We ran rev-vdW-DF2 on the band of the bend of OH bonded to two La (mixed with the bend of OH bonded to three La; the 3rd highest in wavenumber of 3 such; one mode per cell) at the reacting site before the step O-H* + MoO2Cl2 → O-MoO2Cl* + HCl on hydroxyl-covered (0001) facet of hexagonal-phase La2O3 (10.0 OH/nm²) (simulation cell of 1.2 nm²) (remark: such values missed their lab check in r2SCAN+rVV10; one of several forms of this termination) and found that its ν̃_harm is 458 cm⁻¹.

When a complex of an O interstitial defect and a Mg dopant on a Si site (O_i–Mg_Si) in 4H-SiC (space group #186) (charge-state-specific ground-state geometry) is calculated with hybrid DFT (HSE06) (remark: not checked against measurements), the Ω_rel at q = 0 is 15.9 Å³, the formation energy sensitivity to equibiaxial tensile strain in the (001) plane for the defect with charge 0, ∂E_form/∂ε is -335 meV/%, the strain derivative of the defect formation energy for uniaxial stress along [100] (tensile strain positive), charge state 0, minimum over defect orientations is -139 meV/% and the highest slope of formation energy vs. tensile strain among defect orientations, uniaxial stress along [100], charge 0 is -120 meV/%.

When a Cl atom (in Cl2Si; bonded to Si; one of 2 alike) of reacted SiCl2 (turned into CH3Cl2Si (with CH3 from the slab, on Si)) on silylated SiO2 (α-cristobalite, (101) face) with 2.4 –OSi(CH₃)₃ and 2.4 residual OH per nm² (surface coverage 0.61 nm⁻²) is calculated with HSE06 ΔSCF on r2SCAN+rVV10 geometries (remark: not checked against measurements; one of several forms of this termination; other products may be lower), the chemical shift ΔE_b of the chlorine 2p3/2 binding energy relative to chlorine bonded to silicon in SiCl2 vapour is -1.81 eV.

We ran DFT (PBEsol) on charge-compensated Y/Gd co-doped polar orthorhombic HfO2 (Pca2_1) with Y on 6.25% and Gd on 6.25% of cation sites and vacancies on 3.12% of O sites (σ = 0, Hf28Y2Gd2O62 SQS (one configuration), lowest path found for P reversal of 32 f.u., no constraint on the path) (remark: not checked against measurements) and found that its polarization switching barrier is 34.5 meV per formula unit.

When MoOCl4 adsorbed on Mo(110) precovered with 10.7 CO per nm² (1.12 nm² cell) is calculated with r2SCAN+rVV10//rev-vdW-DF2 (remark: a rough estimate, and no saddle; the path's top lies elsewhere), the energy required to push the molecule through the adsorbed layer, relative to the gas is 0.32 eV.

We ran ωB97M-V/SMD//B3LYP-D4 with no outer waters on the uncharged aqueous species [Hf(C4H4O4)(OH)2(H2O)2] (octahedral, singlet, ligand bound by 2 carboxyl O; ligand, in any protonation state: succinate) and found that its highest occupied orbital eigenvalue ε_H is -10.172 eV, its lowest virtual orbital energy ε_L (possibly a diffuse state) is 0.582 eV, its solvation energy ΔE_solv in implicit solvent is -222.6 kJ mol⁻¹ and its electric dipole moment (μ) is 14.97 D.

We ran transition-state theory on rev-vdW-DF2 on a single Ru adatom on monolayer MoSe2 (remark: the same calculation in r2SCAN+rVV10 missed its lab check on barriers; the prefactor is assumed, and may be tenfold off) and found that its k_hop per path along the easiest direction (T = 25 °C) is 1.8e-05 s⁻¹, its k_hop per path along the easiest direction (T = 100 °C) is 0.077 s⁻¹, its k_hop per path along the easiest direction (T = 250 °C) is 1100 s⁻¹ and its k_hop per path along the easiest direction (T = 400 °C) is 240000 s⁻¹.

We ran DFT (r2SCAN) on a Ga atom (bonded to 4 O; to 5 O without the defect; 2.30 Å from the defect) at an O vacancy (charge +2; the missing O was bonded to 2 Ga and 1 Zn; nearest metals Zn at 2.1 Å, Ga at 2.3 Å, Ga at 2.9 Å, Ga at 3.0 Å and Zn at 3.7 Å) in amorphous In-Ga-Zn-O (In:Ga:Zn = 1:2:1) (remark: such values missed their lab check; a learned potential made the glass) and found that its C_Q(⁷¹Ga) is 19.9 MHz and its η (EFG) is 0.02.

When a Zn atom (bonded to 4 O; 3.98 Å from the defect) at an O vacancy holding two H (charge 0; as two H on metals; the missing O was bonded to 1 Ga and 3 Zn; nearest metals Zn at 1.6 Å, Ga at 2.0 Å, Zn at 2.2 Å, Zn at 2.3 Å and Ga at 3.3 Å) in amorphous Ga-Zn oxide (Ga:Zn = 1:5) is calculated with LAK on r2SCAN geometries (remark: such values missed their lab check; a learned potential made the glass), the ⁶⁷Zn quadrupole coupling constant (C_Q) is 27.3 MHz.

We ran LAK on r2SCAN geometries on an O atom (bonded to 3 In and 1 Ga; 3.76 Å from the defect) at interstitial H (charge -1; as a hydroxyl; nearest metals Zn at 2.6 Å, In at 2.8 Å, Ga at 2.8 Å, In at 2.8 Å and Zn at 2.9 Å) in amorphous In-Ga-Zn-O (In:Ga:Zn = 3:1:2) (remark: such values missed their lab check; a learned potential made the glass; it may ionize in a larger cell; metals trap two of the electrons, and in HSE06 such forms are almost never as stable as charge +1) and found that its nuclear quadrupole coupling constant C_Q of ¹⁷O is -2.45 MHz.

When the reaction CH3C(CH3)NCHCH* → CH3CCH3* + CHCHN* on Al-terminated NiAl(100) is calculated with optB88-vdW//rev-vdW-DF2 (remark: not checked against measurements), the surface reaction energy ΔE, each adsorbate in its own cell is -0.85 eV.

When a complex of a C dopant on an O site and a Be dopant on a Ga site (C_O–Be_Ga) in beta-Ga2O3 (charge 0, spin 1/2, on the Ga site with 4 O at a mean 1.84 Å and the O site with 3 Ga at a mean 1.87 Å, about C1 symmetry, nucleus: Be with 3 O at 1.61 to 1.67 Å, part of the defect, 2.35 Å from the atom with the most spin) is calculated with DD-PBE0 on HSE06 geometries (remark: this charge is never the stable one), the isotropic hyperfine coupling constant for ⁹Be is -2.79 MHz, the dipolar hyperfine coupling constant T of ⁹Be (A∥ = a_iso + 2T) is -1.69 MHz, the e²qQ/h (⁹Be) is 1.68 MHz and the atomic spin population (Voronoi partitioning) is 0.070 electrons.